[ωB97M-V//ωB97X-D3(BJ)] gas-phase dissociation SiBr(NMe2)3⁺ → Si(NMe2)3⁺ + Br (remark: not checked against measurements): dissociation energy at 0 K = 1.53 eV
[HSE06] 4H-SiC (P63mc), interstitial C next to interstitial O, 4H polytype, charge +1, spin 1/2, about Cs symmetry, nucleus: C with 2 C at 1.44 to 1.48 Å and 1 Si at 1.72 Å, part of the defect and with the most spin: isotropic ¹³C hyperfine coupling a = 56.1 MHz, axial ¹³C hyperfine coupling b (A∥ = a + 2b) = 52.4 MHz, net spin on the atom (in its Voronoi cell) = 0.518 electrons, net s spin on the atom (in its PAW sphere) = 0.017 electrons, net p spin on the atom (in its PAW sphere) = 0.284 electrons
[PBEsol ΔSCF on r2SCAN+rVV10 geometries] bare Co(0001), Co atom (in C10H8Co; bonded to 10 C, and to Co of the surface) of reacted CoCp2 (split into C10H8Co (on Co) and 2 × H (on Co)), coverage 1.19 per nm² (remark: its lab check passed, but had no case like this; other products may be lower; less sure for a transition metal in a compound): core-level Co 2p3/2 binding-energy shift (relative to the substrate's own line) = 1.14 eV
[r2SCAN] amorphous InGaZnO_x (In/Ga/Zn molar ratio 1/3/2), O atom (bonded to 2 Ga and 1 Zn; 3.75 Å from the defect) at interstitial H (charge -1; as a hydroxyl; nearest metals Zn at 2.6 Å, In at 2.6 Å, In at 2.7 Å, Ga at 3.0 Å and Ga at 3.1 Å) (remark: such values missed their lab check; a learned potential made the glass; metals trap two of the electrons, and in HSE06 such forms are almost never as stable as charge +1): quadrupole coupling C_Q of ¹⁷O = -3.35 MHz, field-gradient asymmetry η = 0.79
[r2SCAN ΔSCF on r2SCAN+rVV10 geometries] bare CoSi2(111) slab whose topmost trilayer is Si–Co–Si, Zn atom (in CH3Zn; bonded to C, and to Co of the surface) of reacted ZnMe2 (split into CH3Zn (on Co) and CH3 (on Si)), coverage 0.91 per nm² (remark: not checked against measurements; other products may be lower): core-level Zn 2p3/2 binding-energy shift (relative to Zn bonded to 2 C in gaseous ZnMe2, after adding the adsorbate-free surface's work function) = -2.19 eV, initial-state part of the Zn 2p3/2 shift (relative to Zn bonded to 2 C in gaseous ZnMe2, after adding the adsorbate-free surface's work function) = 0.79 eV, final-state (screening) part of the Zn 2p3/2 shift (relative to Zn bonded to 2 C in gaseous ZnMe2, after adding the adsorbate-free surface's work function) = -2.98 eV
[r2SCAN ΔSCF on r2SCAN+rVV10 geometries] SiO2(101) (α-cristobalite, single SiOH: 4.9 nm⁻²), O atom (in C6H17HfN2O2; bonded to O and Hf) of the adsorbed product of the step O-Hf(NEtMe)3* + H2O2 → O-Hf(NEtMe)2(OOH)* + HNEtMe (earlier: Hf(NEtMe)4 binds at O-H and loses NEtMe as HNEtMe), coverage 0.61 per nm² (remark: not checked against measurements; the product may have lower forms): initial-state part of the O 1s shift (relative to O bonded to H and O in gaseous H2O2) = -0.73 eV
[LAK on r2SCAN geometries] InGaZnO4 with an amorphous structure, O atom (neighbours Zn at 1.96 Å (which has 4 O), In at 2.18 Å (4 O), In at 2.19 Å (3 O), In at 2.22 Å (5 O); 3.36 Å from the defect) at an O vacancy holding one H (charge 0; as H on metal; the missing O was bonded to 2 In and 1 Zn; nearest metals In at 1.9 Å, In at 2.2 Å, Zn at 2.4 Å, Ga at 3.4 Å and Ga at 3.6 Å) (remark: not checked against measurements; a learned potential made the glass; it may ionize in a larger cell; this form is never the stable one in HSE06): isotropic ¹⁷O hyperfine coupling = -99.0 MHz, principal ¹⁷O hyperfine value (smallest in size) = -87.0 MHz, principal ¹⁷O hyperfine value (middle in size) = -88.0 MHz, principal ¹⁷O hyperfine value (largest in size) = -121 MHz
[BEEF-vdW on rescaled rev-vdW-DF2 geometries] Hf_Sc defect 2.6 Å beneath the Al/Sc-terminated (111) surface of Al3Sc (remark: the same calculation in rev-vdW-DF2 missed its lab check on pure metals): substitution energy (Hf taken from solid Hf, Sc returned to solid Sc) = 0.13 eV, segregation energy (from the like site 4.9 Å deep, negative if this site is favored) = -0.01 eV
[RPBE on r2SCAN+rVV10 geometries] one tungsten atom on an unsupported 1H-WS2 monolayer with a pair of sulfur vacancies stacked directly above one another in the two faces (remark: not checked against measurements): barrier to pass through the sheet from where it lands = 3.44 eV
[r2SCAN with semicore states] amorphous In-Zn oxide (In:Zn = 1:3), O atom (bonded to 4 Zn at 1.98 to 2.09 Å), defect-free, quenched sample 1 (remark: such values missed their lab check; a learned potential made the glass; the sign means little, as η is near 1): quadrupole coupling C_Q of ¹⁷O = -1.64 MHz
[HSE06 on r2SCAN geometries] amorphous InGaZnO_x (In/Ga/Zn molar ratio 2/3/1), O atom (bonded to 1 In and 2 Ga; 2.93 Å from the defect) at interstitial H (charge -1; as H on metal; nearest metals In at 1.8 Å, Ga at 1.8 Å, Zn at 2.8 Å, Ga at 3.0 Å and In at 3.1 Å) (remark: such values missed their lab check; a learned potential made the glass; usually not the lowest form at this charge): quadrupole coupling C_Q of ¹⁷O = 3.82 MHz
[HSE06 on r2SCAN geometries] amorphous InGaZnO_x (In/Ga/Zn molar ratio 1/1/4), O atom (bonded to 2 In, 1 Ga and 1 Zn at 1.83 to 2.35 Å), defect-free, quenched sample 2 (remark: such values missed their lab check; a learned potential made the glass): quadrupole coupling C_Q of ¹⁷O = -2.68 MHz
[optB88-vdW//rev-vdW-DF2] SiH2I/Mo(110) (remark: the same calculation in rev-vdW-DF2 missed its lab check; some starts fell apart, so it may be short-lived): formation energy (against SiH4(g), HI(g) and H2(g)) = -2.86 eV
[PBEsol on r2SCAN geometries] p(2×2)-reconstructed Si(100) slab (initially adsorbate-free, tilted dimers) with HF added at an areal density of 0.8 nm⁻², recoil ejection of SiF from the surface, kick along the outward normal to the group SiF as a whole, which has 3 Si-Si bonds to the surface and whose Si lies 1.49 Å below the highest atom, 1.18 nm² cell at 0 K (remark: the same calculation in r2SCAN missed its lab check on differences between elements' cohesive energies): frozen-atom removal energy (to take neutral SiF far away with every atom frozen) = 6.10 eV
[r2SCAN+rVV10] (-111)-oriented monoclinic HfO2 after surface hydroxylation (2.3 × 10¹⁴ terminal and 2.3 × 10¹⁴ bridging OH groups/cm²), C atom (in C5H13O2Si; bonded to 2 H, C and Si) of the adsorbed product of the step O-H* + Si(nPr)(OMe)3 → O-Si(nPr)(OMe)2* + MeOH, coverage 0.76 per nm² (remark: the product may have lower forms): bond length C-H = 1.10 Å, bond length C-C = 1.53 Å, bond length C-Si = 1.90 Å, height above the adsorbate-free surface's top heavy atom = 2.4 Å
[HSE06] a-In-Zn-O (In:Zn = 1:1) containing an H_i defect, 162-atom sample no. 7 (remark: a learned potential made the glass; the activation energy is too high, to judge by measurements): long-range migration barrier from the deepest site (charge +1) = 1.18 eV
[harmonic transition-state theory on optB88-vdW//rev-vdW-DF2] CH3CC* + O* -> CH2CC* + OH* on W (110) (remark: the same calculation in rev-vdW-DF2 missed its lab check on barriers): log10 of the forward rate constant in s⁻¹ (200 °C, per site at unit coverages) = -5.1, log10 of the forward rate constant in s⁻¹ (300 °C, per site at unit coverages) = -2.0, log10 of the forward rate constant in s⁻¹ (400 °C, per site at unit coverages) = 0.2, log10 of the backward rate constant in s⁻¹ (300 °C, per site at unit coverages) = 10.5
[scalar-relativistic PBE0] isolated S⁰–Br⁰ atom pair, lowest electronic state found, head-on collision, by centre-of-mass energy (remark: not checked against measurements): distance of closest approach (at 1000 eV) = 0.519 Å, distance of closest approach (at 3000 eV) = 0.3429 Å
[HSE06] V_O in Pt(111)/a-HfO2/Pt(111), 9.4 Å from the electrode's outer plane at interface 1, in the amorphous HfO2, at a site bonded to 4 Hf, 9.9×10¹³ per cm² (remark: one site in one model; includes a wider rearrangement of the stack; a lone defect's would differ; run without spin; not checked against measurements): formation energy at the electrode's Fermi level (against O2 molecules) = 2.25 eV, scavenging energy to move this site's O into the electrode (negative if favourable) (between the electrode's inner atoms) = 3.20 eV
[ωB97X-D3(BJ)] activated complex through which SiH2Cl2 oxidatively adds to RhCl(PF3) in the gas phase to yield Rh(SiH2Cl)Cl2(PF3), triplet path: Si-Cl distance (breaking bond) = 2.30 Å, Si-Cl Mayer bond order (breaking bond) = 0.66, Rh-Si distance (forming bond) = 2.51 Å, Rh-Si Mayer bond order (forming bond) = 0.52, Rh-Cl distance (forming bond) = 2.36 Å, Rh-Cl Mayer bond order (forming bond) = 0.63
[ωB97M-V//ωB97X-D3(BJ)] gas-phase ion-pair formation e⁻ + SiMeCl2 → SiMeCl⁺ + Cl⁻ + e⁻ (remark: not checked against measurements): thermochemical threshold energy at 0 K = 8.23 eV
[ωB97X-D3(BJ)] gaseous Ta((CH3)3CNH)(N(CH3)2)3(CH3O): dipole moment = 1.29 D
[HSE06 (partly with r2SCAN force constants) + T-matrix and Boltzmann transport] beta-Si3N4 (P63/m), O on N's site, 2c (on the threefold axis) N site, charge -1, no free-carrier scattering, 1e20 defects/cm³ (remark: the same calculation in r2SCAN missed its lab check on dopants that give free carriers; the defect's scattering is probably a little low; this method makes the pure crystal's conductivity far too high): lattice thermal conductivity at 300 K (perpendicular to c) = 84.9 W/(m K), lattice thermal conductivity at 300 K (along c) = 167 W/(m K)
[r2SCAN] orthorhombic CMo2 (Pbcn): formation energy (against diamond) = -0.17 eV/atom
[HSE06 on r2SCAN geometries] amorphous ternary oxide containing indium and zinc in a mole ratio of 2 to 1, O atom (bonded to 3 In and 1 Zn at 2.01 to 2.37 Å), defect-free, quenched sample 1 (remark: such values missed their lab check; a learned potential made the glass): quadrupole coupling C_Q of ¹⁷O = 1.77 MHz
[PBEsol] hcp Hf (11-24)[1-100] symmetric tilt grain boundary (remark: not checked against measurements; a lower structure may exist; the work of separation may be too high; may not be converged; may depend on the cell's size; the boundary is a wide layer): work of separation = 3.82 J/m²
[optB88-vdW//rev-vdW-DF2] CH3CNHC adsorbed on Rh(111) (remark: the same calculation in rev-vdW-DF2 missed its lab check): formation energy (against CH4(g), NH3(g) and H2(g)) = 3.18 eV
[PBE0-D3(BJ)/SMD//B3LYP-D4] Si-O hydrolysis step in acidic wet etching of SiO2 (modeled by the SiF3-OSiF3 cluster) with aqueous H3O⁺, 3 further explicit waters, etchant at 1 mol/L, an alternative to the lowest path found, associative path (remark: this method missed its lab check; the vibrations don't confirm a saddle; probably too high, as the hydronium must stay beside the bond): Gibbs energy barrier at 25 °C (largest rise from the reactants or any minimum reached first) = 67.5 kJ/mol
[ωB97M-V//ωB97X-D3(BJ)] gas-phase dissociative electron attachment e⁻ + SnCp → Sn⁻ + Cp (remark: not checked against measurements): thermochemical threshold energy at 0 K = 1.21 eV
[r2SCAN+rVV10] clean TiN(100), reaction RuO4 → RuO3* + O* at a full inhibitor layer of ethanethiol (bound by EtSH → C2H5S* + ½ H2; 5.0 per nm²), less one molecule per cell,, 1.78 nm² cell (remark: not checked against measurements; its electronic state is in doubt; other bonds change too; the inhibitors move aside, over an unknown barrier): transition-state energy (relative to the separated reactants) = -5.65 eV, activation barrier (from the adsorbed state) = 1.14 eV, shift of the transition-state energy by the inhibitor (inhibited less uninhibited surface, each at its best site) = 1.34 eV, reaction energy (from the separated reactants to the adsorbed products) = -5.90 eV
[B2GP-PLYP-D3(BJ)//ωB97X-D3(BJ)] gaseous MoCl2Br2, name: dibromodichloromolybdenum (remark: the singlet is spin-contaminated, so the true gap is probably about twice this): electronic energy of the singlet relative to the triplet = 0.35 eV
[r2SCAN] amorphous InGaZnO_x (In/Ga/Zn molar ratio 3/1/1), O atom (bonded to 3 In at 2.09 to 2.10 Å), defect-free, quenched sample 3 (remark: such values missed their lab check; a learned potential made the glass): quadrupole coupling C_Q of ¹⁷O = 5.37 MHz, field-gradient asymmetry η = 0.49